- Ba₂Rh (P6₃mc): HSE12 bulk modulus 11 GPa
- MgHfIrZn (F-43m): PBEsol bulk modulus 145 GPa
- Zr₃Ir₂In₃ (P-62m): PBEsol bulk modulus 138 GPa
- Mn3Fe (Pm-3m): PBEsol bulk modulus 314 GPa